Simulation summary

RPBE run on ordered Mg0.75Zn0.25O [C2/m, #12], C2/m-ordered, unlike-pair fraction 46% finished: heat of formation = -2.30 eV/atom
PBE run on MgGeV2O8 [Amm2] finished: heat of formation = -1.97 eV/atom